Simulation summary

[LAK] VIn2AlO6 (R3) (remark: doubtful: it includes the strain energy of another functional's geometry): enthalpy of formation = -2.48 eV atom⁻¹
[r²SCAN] Nb₂RuIrO₈ (Imm2, #44): enthalpy of formation = -2.08 eV atom⁻¹